Calculated properties

crystal & case & method & remark & result \\
\hline
amorphous InGaZnO4 & nearest metal to an H on metal at an O vacancy holding two H (charge +2) & DFT-r2SCAN & such values missed their lab check; a learned potential made the glass; some sites include a lasting rearrangement of the glass & maximum absolute ⁷¹Ga quadrupolar coupling constant C_Q among 6 sites where that atom is Ga 23.1 MHz; 1σ width of the distribution of ⁷¹Ga quadrupolar coupling magnitudes C_Q over 6 sites where that atom is gallium 4.8 MHz \\
amorphous gallium-zinc oxide (1:2 Ga:Zn) & metal with a share of the trapped electrons at an O vacancy holding one H (charge -1; with two electrons trapped on metals) & HSE06 on r2SCAN geometries & such values missed their lab check; a learned potential made the glass; some sites include a lasting rearrangement of the glass; most sites are probably less stable than at charge +1 & mean absolute ⁷¹Ga quadrupolar coupling constant C_Q over 4 sites where that atom is Ga 26.6 MHz; minimum magnitude of C_Q(⁷¹Ga) over 4 such Ga sites 20.5 MHz; maximum absolute ⁷¹Ga quadrupolar coupling constant C_Q among 4 sites where that atom is Ga 34.1 MHz; 1σ width of the distribution of ⁷¹Ga quadrupolar coupling magnitudes C_Q over 4 sites where that atom is gallium 5.6 MHz \\
amorphous In-Ga oxide (In:Ga = 1:1) & nearest metal to an H on metal at an O vacancy holding two H (charge +2) & DFT-r2SCAN & such values missed their lab check; a learned potential made the glass; some sites aren't minima in HSE06 & mean absolute ⁷¹Ga quadrupolar coupling constant C_Q over 4 sites where that atom is Ga 19.5 MHz; minimum magnitude of C_Q(⁷¹Ga) over 4 such Ga sites 14.0 MHz; maximum absolute ⁷¹Ga quadrupolar coupling constant C_Q among 4 sites where that atom is Ga 24.4 MHz; 1σ width of the distribution of ⁷¹Ga quadrupolar coupling magnitudes C_Q over 4 sites where that atom is gallium 5.6 MHz \\
non-crystalline In–Ga–Zn oxide with [In]:[Ga]:[Zn] = 2:1:1 & metal atom (of those within 4 Å) whose 1s level changes most at interstitial H (charge +1) & HSE06 on r2SCAN geometries & such values missed their lab check; a learned potential made the glass & mean absolute ⁷¹Ga quadrupolar coupling constant C_Q over 4 sites where that atom is Ga 21.6 MHz; minimum magnitude of C_Q(⁷¹Ga) over 4 such Ga sites 16.7 MHz; maximum absolute ⁷¹Ga quadrupolar coupling constant C_Q among 4 sites where that atom is Ga 26.1 MHz; 1σ width of the distribution of ⁷¹Ga quadrupolar coupling magnitudes C_Q over 4 sites where that atom is gallium 3.9 MHz \\
amorphous In-Ga-Zn oxide (In:Ga:Zn = 1:1:4) & metal with a share of the trapped electrons at an O vacancy (charge 0) & DFT-r2SCAN & such values missed their lab check; a learned potential made the glass; some sites include a lasting rearrangement of the glass & mean absolute ⁷¹Ga quadrupolar coupling constant C_Q over 8 sites where that atom is Ga 18.0 MHz; minimum magnitude of C_Q(⁷¹Ga) over 8 such Ga sites 9.5 MHz; maximum absolute ⁷¹Ga quadrupolar coupling constant C_Q among 8 sites where that atom is Ga 33.2 MHz; 1σ width of the distribution of ⁷¹Ga quadrupolar coupling magnitudes C_Q over 8 sites where that atom is gallium 8.0 MHz \\
amorphous In-Ga-Zn oxide (In:Ga:Zn = 1:3:2) & metal with a share of the trapped electrons at an O vacancy holding one H (charge -1; with two electrons trapped on metals) & DFT-r2SCAN & such values missed their lab check; a learned potential made the glass; some sites may ionize in a larger cell; some sites aren't minima in HSE06; some sites include a lasting rearrangement of the glass; most sites are probably less stable than at charge +1 & mean absolute ⁷¹Ga quadrupolar coupling constant C_Q over 14 sites where that atom is Ga 22.2 MHz; minimum magnitude of C_Q(⁷¹Ga) over 14 such Ga sites 12.8 MHz; maximum absolute ⁷¹Ga quadrupolar coupling constant C_Q among 14 sites where that atom is Ga 31.5 MHz; 1σ width of the distribution of ⁷¹Ga quadrupolar coupling magnitudes C_Q over 14 sites where that atom is gallium 6.4 MHz \\
non-crystalline In–Ga–Zn oxide with [In]:[Ga]:[Zn] = 1:4:1 & nearest metal to an H on metal at an O vacancy holding one H (charge -1; with two electrons trapped on metals) & HSE06 on r2SCAN geometries & such values missed their lab check; a learned potential made the glass; some sites may ionize in a larger cell; some sites include a lasting rearrangement of the glass; most sites are probably less stable than at charge +1 & mean absolute ⁷¹Ga quadrupolar coupling constant C_Q over 6 sites where that atom is Ga 26.4 MHz; minimum magnitude of C_Q(⁷¹Ga) over 6 such Ga sites 13.2 MHz; maximum absolute ⁷¹Ga quadrupolar coupling constant C_Q among 6 sites where that atom is Ga 39.6 MHz; 1σ width of the distribution of ⁷¹Ga quadrupolar coupling magnitudes C_Q over 6 sites where that atom is gallium 10.4 MHz; size of the quadrupole coupling C_Q of ⁷¹Ga (mean over the 3 sites where it's bonded to 3 O and 1 H) 27.4 MHz; size of the quadrupole coupling C_Q of ⁷¹Ga (mean over the 3 sites where it's bonded to 4 O and 1 H) 25.5 MHz \\
amorphous In-Ga-Zn oxide (In:Ga:Zn = 2:3:1) & metal with a share of the trapped electrons at an O vacancy holding one H (charge -1; with two electrons trapped on metals) & DFT-r2SCAN & such values missed their lab check; a learned potential made the glass; most sites may ionize in a larger cell; most sites are probably less stable than at charge +1 & mean absolute ⁷¹Ga quadrupolar coupling constant C_Q over 5 sites where that atom is Ga 22.3 MHz; minimum magnitude of C_Q(⁷¹Ga) over 5 such Ga sites 16.2 MHz; maximum absolute ⁷¹Ga quadrupolar coupling constant C_Q among 5 sites where that atom is Ga 28.0 MHz; 1σ width of the distribution of ⁷¹Ga quadrupolar coupling magnitudes C_Q over 5 sites where that atom is gallium 5.1 MHz \\